When Pd on Zn's site in MgZn7Se8 (F-43m) (an ordered alloy, on the 4b site with 4 Se neighbours at a mean 2.47 Å) is calculated with DD-RSH-CAM (remark: less sure for a partly filled d or f shell), the (0/+1) thermodynamic transition level above the valence band edge is 0.54 eV, the (0/+1) thermodynamic transition level below the conduction band edge is 2.66 eV, the (-1/0) thermodynamic transition level above the valence band edge is 1.58 eV and the (-1/0) thermodynamic transition level below the conduction band edge is 1.62 eV.